{"formula": "Sr5In2P6", "sg": "Pbam", "xc": "r2SCAN and r2SCAN+rVV10", "largest ωLO among the polar modes [1/cm]": 317}
{"formula": "LiCrMo2O8", "sg": "P-1", "xc": "r2SCAN+U and HSE06", "largest ωLO among the polar modes [1/cm]": 1019}
{"formula": "Ir2S3", "sg": "R-3c", "xc": "r²SCAN", "largest ωLO among the polar modes [1/cm]": 404}
{"formula": "half-Heusler YPtSb", "xc": "r²SCAN", "largest ωLO among the polar modes [1/cm]": 187}
{"formula": "Y2MoO6", "sg": "C2/c", "xc": "r²SCAN", "largest ωLO among the polar modes [1/cm]": 880}
{"formula": "Na2AuSb", "sg": "Cmcm", "xc": "r2SCAN and r2SCAN+rVV10", "largest ωLO among the polar modes [1/cm]": 211}
{"formula": "As2S3O12", "sg": "P21/c", "xc": "r2SCAN and r2SCAN+rVV10", "largest ωLO among the polar modes [1/cm]": 1397}
{"formula": "SrGaAsO", "sg": "P63mc", "xc": "r²SCAN", "largest ωLO among the polar modes [1/cm]": 644}
{"formula": "Nd4B4O11F2", "sg": "C2/c", "xc": "r²SCAN", "largest ωLO among the polar modes [1/cm]": 1392}
{"formula": "Bi10Mo3O24", "sg": "C2", "xc": "r²SCAN", "largest ωLO among the polar modes [1/cm]": 906}
{"formula": "RbHSeO4", "sg": "P1", "xc": "r²SCAN", "largest ωLO among the polar modes [1/cm]": 2841}
{"formula": "La3VO5(OH)3", "sg": "P21/m", "xc": "r2SCAN+U and HSE06", "largest ωLO among the polar modes [1/cm]": 3767}